Computed values

When MgCdHg2S4 [I-42m, tetragonal] is calculated with DFT-r2SCAN, the hole eff. mass (directional harmonic avg.) is 0.332 m_e.
When tetragonal PbTiO3 [P4mm, tetragonal] (+1.5% uniaxial deformation along [110]) is calculated with DFT-PBEsol, the strain-induced change in total energy is 1.410 meV per atom and the σ (uniaxial, tension positive) is 2.413 GPa.
We ran HSE06+D3(BJ) on InGaSTe [P-3m1, trigonal] (biaxial ε∥ = -1.5%, (0001) plane) and found that its computed direct band gap is 0.384 eV, its strain-induced change in total energy is 3.562 meV per atom and its direction-averaged in-plane stress σip (positive for tension) is -1.491 GPa.
When Y4TiAl5 [P4/mmm, tetragonal] is calculated with DFT-PBEsol, the lowest Γ-point phonon frequency excluding acoustic modes (imaginary reported as negative) is 71.83 cm⁻¹.
We ran DFT-PBEsol on Hf3ZrV4Ge4 [I4mm, tetragonal] and found that its mean atomic volume is 16.2 Å³/atom.
We ran PET-OMAD-S (machine-learned potential) on Cd6S5Se [R3m] and found that its formation enthalpy is -0.62 eV per atom.
When MoVS3Te [P3m1, trigonal] is calculated with r2SCAN+D3(BJ), the density of states N(E) averaged over approximately EF ± 0.2 eV is 0.138 states/eV per atom, the spin polarization ratio near the Fermi energy is -54.56 %, the arithmetic mean of the Voigt and Reuss shear moduli is 31.87 GPa, the modulus of elasticity (Hill average) is 79.32 GPa, the c11 is 177.1 GPa and the c12 is 54.36 GPa.
When CaAl3Au4 [P4/mmm] (on the lattice of CaMg3Au4) is calculated with DFT-HSE06, the computed energy band gap is 0.00 eV.